1. Sr2RuTaO6 in P4/mmm, +1.6% biaxial strain in the (001) plane: SevenNet-0 (machine-learned potential) elastic strain energy 6.367 meV atom⁻¹, mean in-plane stress (negative in compression) 4.795 GPa
2. ordered W0.5Mo0.5O3, 2D form, +1.5% biaxial strain in its plane: RPBE elastic strain energy 5.952 meV atom⁻¹, mean in-plane 2D stress (positive = tensile) 3.592 N/m
3. Cd3ZnSe4 in P3m1, -2.25% biaxial strain in the (0001) plane, other dimensions held: MACE-MPA-0 (machine-learned potential) elastic strain energy 9.188 meV atom⁻¹, mean in-plane stress (negative in compression) -2.399 GPa
4. BiInSe3, 2D form, +2.4% uniaxial strain in its plane, at right angles to a shortest lattice vector: SevenNet-0 (machine-learned potential) elastic strain energy 2.372 meV atom⁻¹, 2D uniaxial stress σ (positive in tension) 1.042 N/m